First-principles data

BaPt intermetallic [P6_3/mmc, hexagonal] by r²SCAN -> volumetric mass density 9.05 g/cm^3, decomposition energy (negative if stable) -62 meV per atom, cohesive energy of the solid 4.75 eV/atom, D(EF) 0.25 per eV per atom
CaAuAl intermetallic [Pnma, orthorhombic] by r2SCAN+rVV10 -> principal EFG component Vzz at Al -0.85 10²¹ V/m², EFG asymmetry parameter η at Al 0.73, ²⁷Al NQR frequency (±3/2 ↔ ±5/2) 0.83 MHz
barium holmium titanium oxide Ba7Ho2Ti7O24 [R3, rhombohedral] by HSE06 (remark: 4f levels left out) -> calculated energy band gap 4.18 eV
HfClF3 [P2_1/m, monoclinic] by r2SCAN+rVV10 (remark: without LO-TO splitting) -> highest optical phonon frequency at Γ 525 1/cm
RbNbSeS2 [Cc, monoclinic] by r2SCAN+rVV10 -> calculated Kane energy EP of the lowest direct interband transition 0.00 eV
cesium ruthenium platinum phosphide CsRuPt3P2 [P4/nmm, tetragonal] by r²SCAN -> intermediate plasma frequency ωp normalized to the smallest ωp 12.7
aluminum tungsten oxide AlWO4 [C2/m, monoclinic] by r2SCAN+D4 with independent particles and r2SCAN+D4's gap -> ε∞ (IPA) 5.99
YFe2SiC [Cmcm, orthorhombic], wavelength: 633, thickness: 10 by PBEsol, from the optical spectrum -> Drude plasma frequency 2.75 eV
thallium arsenide TlAs [P-3m1, trigonal] by r²SCAN -> average volume per atom 27.2 Å^3/atom
Heusler YPd2In by r²SCAN -> magnetization M 0.00 μB per atom
aluminum arsenate [Cmmm, orthorhombic] by an optimally tuned hybrid with spin-orbit coupling -> calculated energy band gap 4.55 eV
Mo4ReP5 [P-6m2] by r2SCAN with the coupling to phonons -> electronic heat capacity coefficient γel (r2SCAN functional) 12.29 mJ/(mol K²)
YBi(PO4)2 [I-4m2, tetragonal] by r²SCAN -> magnetization M 0.00 μB per atom
ordered Rb0.5Na0.5MgF3 [I4mm, tetragonal] by PBEsol -> magnetization M 0.00 μB per atom
L12 Ni3Sn [Pm-3m, cubic] by r²SCAN -> magnetization M 0.00 μB per atom
LuIn2Ga3O9 [P63cm], temperature: 300 by Boltzmann equation in PET-MAD, on a structure that the potential relaxed and DFT didn't -> mean lattice thermal conductivity κL at 300 K (BTE, machine learning potential) 12.53 W/(m·K), lattice contribution to the thermal conductivity at 300 K, maximum over all directions (Boltzmann transport, machine-learnt potential) 15.40 W/(m·K), lattice contribution to the thermal conductivity at 300 K, minimized over direction (Boltzmann equation, ML interatomic potential) 11.09 W/(m·K), anisotropy factor κ_lat(max)/κ_lat(min) at T = 300 K from the BTE with MLIP force constants 1.39, κL,avg (300 K, isotopically pure, BTE, MLIP) 12.66 W/(m·K), MLIP-predicted mean relative line width of the phonon modes at 300 K from the Peierls-Boltzmann equation 1.6 %
KSnF3 [R3c] by PBEsol -> ΔEf -2.48 eV/atom
ThMg2 intermetallic [P6_3/mmc, hexagonal] by linear response in PBEsol -> dimensionless e-ph coupling constant 0.85
strontium indium lead hydride SrInPbH [P3m1, trigonal], element: Sr by PET-OMAD, harmonic, on a structure that the potential relaxed and DFT didn't -> MLIP-predicted per-axis RMS thermal displacement of Sr atoms at 298 K 0.166 angstrom
In2ZrSi3O9 [P6_3/m, hexagonal] by r2SCAN, averaged at 300 K -> mean hole effective mass mh* 1.23 m_0
barium yttrium copper sulfide BaYCuS3 [Cmcm, orthorhombic] by r2SCAN+rVV10 -> average volume per atom 22.8 Å^3/atom
PbBrCl3 [P2_1/m, monoclinic] by r2SCAN+rVV10 -> ε(0) 34.6
potassium zinc scandium selenide KZnScSe3 [Cmcm, orthorhombic] by r²SCAN -> electronic dielectric constant 5.82
CsYS2 [R-3m] by r²SCAN -> volumetric mass density 4.07 g/cm^3, decomposition energy (negative if stable) -89 meV per atom, cohesive energy of the solid 4.82 eV/atom